Q: What does revTPSS give for monoclinic TiWAl6 intermetallic (C2/m)?
A: The density of states within about 0.2 eV of the Fermi level is 0.229 states/eV per atom.

Task: estimate the GGA-PBEsol result for SrCaN4 (C2).
Answer: density of states within about 0.2 eV of the Fermi level 0.427 states/eV per atom, shear modulus (Hill average) 34.32 GPa, Young's modulus (Hill average) 88.50 GPa, Poisson's ratio (Hill average) 0.289, longitudinal speed of sound in a polycrystal 5.576 km/s and transverse speed of sound in a polycrystal 3.035 km/s

Task: estimate the r²SCAN result for TaIr3Al2 (P4/mmm).
Answer: density of states within about 0.2 eV of the Fermi level 0.258 states/eV per atom, shear modulus (Hill average) 144.1 GPa, Young's modulus (Hill average) 367.0 GPa, elastic constant C11 473.6 GPa, elastic constant C12 154.7 GPa and elastic constant C13 186.4 GPa

Q: What does GGA-PBEsol give for trigonal Pt2ZnGe2 (platinum zinc germanide) (P-3m1) (pressure: 6 GPa)?
A: The density of states within about 0.2 eV of the Fermi level is 0.420 states/eV per atom.